Calculated properties

## isolated slab with 6 metal-atom layers built from bulk ferroelectric Pca21 ZrO₂ in the (100) orientation, polar axis c, 1×2 cell, bare, doped with 1 Ta for Zr and 1 N for O per 51 Å² cell, dopants in the middle layers
one-shot HSE06 on r2SCAN+rVV10 orbitals and geometries results
remark: not checked against measurements; the doped film is only metastable; the k-mesh can miss a band edge
E_vac − E_VBM averaged over both surfaces: 8.18 eV
electron affinity averaged over both surfaces: 3.16 eV
calculated VBM–CBM gap (counting any surface states): 5.03 eV

## isolated slab with 2 metal-atom layers built from bulk ferroelectric Pca21 HfO₂ in the (010) orientation, polar direction c, at the film's own equilibrium in-plane lattice, areas of the bulk-truncated cell, no surface passivation
HSE06 on r2SCAN+rVV10 geometries results
remark: not checked against measurements; the film left that phase as it relaxed, and what it became depends on the search; the k-mesh can miss a band edge
E_vac − E_VBM averaged over both surfaces: 9.54 eV
electron affinity averaged over both surfaces: 2.75 eV
calculated VBM–CBM gap (counting any surface states): 6.79 eV

## unsupported (001) nanosheet comprising 6 cationic layers of m-Hf₀.₅Zr₀.₅O₂ (P21/c), Hf and Zr alternating by plane, 2×1 in-plane cell, bare surfaces, substitutional Nd on Hf (2) and O vacancies (1) per 53 Å² cell, dopants in the middle of the film
one-shot HSE06 on r2SCAN+rVV10 orbitals and geometries results
remark: not checked against measurements; the k-mesh can miss a band edge; 4f levels left out
ionisation energy at the face with the higher vacuum level before doping: 8.32 eV
E_vac − E_VBM at the face with the lower vacuum level before doping: 8.12 eV
χ at the face whose vacuum level was higher before doping: 3.56 eV
electron affinity at the face with the lower vacuum level before doping: 3.36 eV
calculated VBM–CBM gap (counting any surface states): 4.76 eV

## (101̄0) slab in vacuum with 6 cation layers cleaved from bulk wurtzite AlN (space group P6_3mc), 3×2 cell with bare faces: 1 In substituted for Al, 92 Å² cell, dopants in the central layers
r2SCAN+rVV10 results
remark: not checked against measurements; the k-mesh can miss a band edge
IP (surface with the higher vacuum level): 5.85 eV
surface ionization potential on the side where the vacuum level lies lower: 5.81 eV
electron affinity referenced to the higher of the slab's two vacuum levels: 2.67 eV
EA (lower-vacuum-level face): 2.63 eV
calculated VBM–CBM gap (counting any surface states): 3.18 eV

## free-standing (100) slab of tetragonal (P42/nmc) Hf₀.₅Zr₀.₅O₂ with 8 cation layers, indexed with a = 3.6 Å, b = 3.6 Å, c = 5.2 Å, alternating Hf/Zr layers, coverage of 3 HCl per 37 Å² surface cell on each side
one-shot HSE06 on r2SCAN+rVV10 orbitals and geometries results
remark: this method missed its lab check; some molecules are loosely bound and turn easily; sensitive to the arrangement of H; the k-mesh can miss a band edge
IP (bulk VBM, average of both sides): 9.20 eV

## unsupported ultrathin film of rutile-phase TiO₂ (P42/mnm) consisting of 6 cation planes parallel to (110), 2×1 surface cell, unpassivated surfaces, 2 Dy_Ti and 1 V_O per 38 Å² supercell, dopants in the first (outermost) cation layer
r2SCAN+rVV10 results
remark: not checked against measurements; includes a lasting rearrangement of the host; the k-mesh can miss a band edge; 4f levels left out
ionization energy (IE) on the side nearer the dopant atoms: 7.08 eV
IP (far surface): 7.58 eV
dopant-side electron affinity: 4.81 eV
far-side electron affinity: 5.32 eV
calculated VBM–CBM gap (counting any surface states): 2.27 eV

## unsupported ultrathin film of rutile-phase TiO₂ (P42/mnm) consisting of 6 cation planes parallel to (110), 2×1 cell, bare, doped with 1 N for O and 1 F for O per 38 Å² cell, dopants in the middle layers
r2SCAN+rVV10 results
remark: not checked against measurements; the k-mesh can miss a band edge
IP (surface with the higher vacuum level): 7.58 eV
surface ionization potential on the side where the vacuum level lies lower: 7.44 eV
electron affinity referenced to the higher of the slab's two vacuum levels: 5.40 eV
EA (lower-vacuum-level face): 5.27 eV
calculated VBM–CBM gap (counting any surface states): 2.18 eV

## unsupported (001) nanosheet comprising 6 cationic layers of m-Hf₀.₅Zr₀.₅O₂ (P21/c), 2×1 lateral cell, Hf and Zr alternating plane by plane, bare surfaces, 1 Mg on Hf sites and 1 O vacancy per 53 Å² cell, dopants in the second cation layer in from the face with the lower vacuum level before doping
one-shot HSE06 on r2SCAN+rVV10 orbitals and geometries results
remark: not checked against measurements; the k-mesh can miss a band edge
ionisation energy at the face with the higher vacuum level before doping: 8.88 eV
E_vac − E_VBM at the face with the lower vacuum level before doping: 8.89 eV
χ at the face whose vacuum level was higher before doping: 3.22 eV
electron affinity at the face with the lower vacuum level before doping: 3.23 eV
calculated VBM–CBM gap (counting any surface states): 5.65 eV

## isolated ZnO(100) slab of 8 cation planes built from the B1 (Fm-3m) phase, 2×2 supercell, 2 H₂O adsorbed on each surface per 36 Å² cell
r2SCAN+rVV10 results
remark: not checked against measurements; sensitive to the arrangement of H; the k-mesh can miss a band edge
E_vac − E_VBM averaged over both surfaces: 5.19 eV
electron affinity averaged over both surfaces: 3.54 eV
calculated VBM–CBM gap (counting any surface states): 1.65 eV

## free-standing (101) slab of tetragonal (P42/nmc) HfO₂ with 6 cation layers, indexed on a 3.6 × 3.6 × 5.2 Å cell, with 2 H2O taken up on each face, doped with 1 La for Hf and 1 interstitial H per 45 Å² cell, dopants in the second cation layer at the face with the lower vacuum level before doping
r2SCAN+rVV10 results
remark: not checked against measurements; the doped film is only metastable; sensitive to the arrangement of H; the k-mesh can miss a band edge
ionisation energy at the face with the higher vacuum level before doping: 6.92 eV
E_vac − E_VBM at the face with the lower vacuum level before doping: 5.98 eV
χ at the face whose vacuum level was higher before doping: 2.59 eV
electron affinity at the face with the lower vacuum level before doping: 1.65 eV
calculated VBM–CBM gap (counting any surface states): 4.33 eV

## isolated slab with 6 metal-atom layers built from bulk ferroelectric Pca21 ZrO₂ in the (111) orientation, polar axis c, OH⁻ and H⁺ added on the positive and negative faces (1 × each), co-doped 2 Gd for Zr and 1 O vacancy per 46 Å² cell, dopants in the middle layers
one-shot HSE06 on r2SCAN+rVV10 orbitals and geometries results
remark: not checked against measurements; the doped film is only metastable; sensitive to the arrangement of H; the k-mesh can miss a band edge; 4f levels left out
ionisation potential at the positive polar surface: 7.29 eV
ionization energy of the negative polar surface: 6.30 eV
electron affinity (positive polarization face): 2.36 eV
EA of the negatively polarized surface: 1.37 eV
calculated VBM–CBM gap (counting any surface states): 4.93 eV

## unsupported ultrathin film of rutile-phase SnO₂ (P42/mnm) consisting of 4 cation planes parallel to (110), 2×1 supercell, 2 HF adsorbed on each surface per 43 Å² cell
one-shot HSE06 on r2SCAN+rVV10 orbitals and geometries results
remark: this method missed its lab check; sensitive to the arrangement of H; the k-mesh can miss a band edge
IP (bulk VBM, average of both sides): 9.40 eV

## unsupported ultrathin film of rutile-phase TiO₂ (P42/mnm) consisting of 6 cation planes parallel to (110), dopants in the surface cation layer: 1 Al for Ti and 1 interstitial H in a bare 2×1 cell of 38 Å²
r2SCAN+rVV10 results
remark: not checked against measurements; the k-mesh can miss a band edge
ionization energy (IE) on the side nearer the dopant atoms: 6.71 eV
IP (far surface): 7.59 eV
dopant-side electron affinity: 4.40 eV
far-side electron affinity: 5.28 eV
calculated VBM–CBM gap (counting any surface states): 2.31 eV

## free-standing (101) slab of tetragonal (P42/nmc) Hf₀.₅Zr₀.₅O₂ with 6 cation layers, indexing cell 3.6 × 3.6 × 5.2 Å, Hf–Zr alternating-plane order, bare faces, 2 In-for-Hf and 1 O vacancy per 45 Å² cell, dopants in the second cation layer from the surface
r2SCAN+rVV10 results
remark: not checked against measurements; the doped film is only metastable; the k-mesh can miss a band edge
ionization energy (IE) on the side nearer the dopant atoms: 6.16 eV
IP (far surface): 7.15 eV
dopant-side electron affinity: 2.30 eV
far-side electron affinity: 3.28 eV
calculated VBM–CBM gap (counting any surface states): 3.87 eV

## unsupported (001) nanosheet comprising 6 cationic layers of m-HfO₂ (P21/c), dopants in the second cation layer: 1 Ca for Hf and 1 O vacancy in a bare 2×1 cell of 53 Å²
one-shot HSE06 on r2SCAN+rVV10 orbitals and geometries results
remark: not checked against measurements; includes a lasting rearrangement of the host; includes a move of the O vacancy to the surface; the k-mesh can miss a band edge
ionization energy (IE) on the side nearer the dopant atoms: 7.96 eV
IP (far surface): 8.20 eV
dopant-side electron affinity: 2.63 eV
far-side electron affinity: 2.86 eV
calculated VBM–CBM gap (counting any surface states): 5.33 eV

## free-standing (101) slab of tetragonal (P42/nmc) ZrO₂ with 6 cation layers, orientation given for a 3.6 × 3.6 × 5.2 Å bulk cell, uncapped, indium doping in the outermost cation plane, 2 In in place of Zr with 1 oxygen vacancy per 45 Å² cell
one-shot HSE06 on r2SCAN+rVV10 orbitals and geometries results
remark: not checked against measurements; the k-mesh can miss a band edge
ionization energy (IE) on the side nearer the dopant atoms: 7.66 eV
IP (far surface): 7.75 eV
dopant-side electron affinity: 2.74 eV
far-side electron affinity: 2.83 eV
calculated VBM–CBM gap (counting any surface states): 4.92 eV